DFT results

At the DFT-PBE level, an isolated sheet of CoCdBr4 (-1% in-plane biaxial strain) shows an electron affinity χ of 5.68 eV.
According to DFT-PBE, Mo2VSi6 (space group Fmmm, No. 69) has a volume per atom of 13.4 Å3/atom.
According to SevenNet-l3i5+D3(BJ) (machine-learned potential), Li2GaAlGe2 (space group R3m) (+5.4% shear strain between [11-20] and [0001]) has an E_strain of 4.409 meV/atom and a tangential stress of 1.484 GPa.
At the PET-OMat-S (machine-learned potential) level, SnCuTeSe (space group R3m, No. 160) shows a bulk modulus of 58 GPa.
According to revTPSS, Sc3TaO7 (space group C2221) (remark: doubtful) has a directional harmonic mean hole mass ⟨1/mh*⟩⁻¹ of 1.896 m0.
At the DFT (LDA) level, WMoN2 (space group P63/mmc) (+1% uniaxial strain along [1-100]) shows an average DOS within approximately ±0.2 eV of the Fermi level of 0.360 states/eV per atom and a uniaxial normal stress (compression negative) of 5.221 GPa.
At the DFT-r2SCAN level, MnFe4Pt2Ni3 (space group Pm) shows an average DOS within approximately ±0.2 eV of the Fermi level of 0.630 states/eV per atom, a spin polarization around the Fermi energy of -52.68 % and a highest spin moment of any atom of 3.750 μ_B.
According to DFT-PBEsol, InCl (space group Cmcm) (-2.4% uniaxial strain along [010]) (remark: doubtful) has an average electronic part of the relative permittivity of 7.572 and a long-wavelength refractive index n∞ averaged over polarisation directions of 2.752.
At the DFT-r2SCAN level, SiGe (space group P-6m2, No. 187) shows a volume per atom of 21.3 Å3/atom.
At the PET-MAD-S 1.6+D3(BJ) (machine-learned potential) level, BaLiAgGeSe4 (space group I-4) (+3% uniaxial strain along [001], other dimensions held) shows an E_strain of 3.153 meV/atom and a uniaxial normal stress (compression negative) of 1.245 GPa.
According to EAM (force field), Fe4PtNi5 (space group P2/m) has a lowest zone-centre optic mode frequency (negative when imaginary) of 62.66 cm-1.
At the MACE-MPA-0 (machine-learned potential) level, AlGaSb2 (space group Cm, No. 8) (+1.12% [100]/[010] shear strain) shows an E_strain of 0.227 meV/atom and a tangential stress of 0.271 GPa.